DFT results

At the r²SCAN+rVV10 level, a shorted capacitor of polar (Pca21) Hf0.5Zr0.5O2 (001) between Si-ended CoSi2(001) electrodes (8 cation planes thick, ordered alloy, fluorite-type CoSi2 strained to fit the film, abrupt single-domain model, polarization counted from cubic fluorite, with 1/2 O removed and 1/2 N added for each outermost cation at its top interface, polarized away from the top interface, at the interface that the polarization points away from) (remark: not checked against measurements; the electrode is strained by up to 5.1%) shows an areal number density of film O to electrode Si contacts of 3.8 per nm², a smallest interatomic separation between film-side O and electrode-side Si of 1.68 angstrom, an interatomic distance averaged over O(film)···Si(electrode) contacts of 1.68 angstrom, an areal number density of film N to electrode Si contacts of 7.6 per nm², a smallest interatomic separation between film-side N and electrode-side Si of 1.78 angstrom and an interatomic distance averaged over N(film)···Si(electrode) contacts of 1.81 angstrom.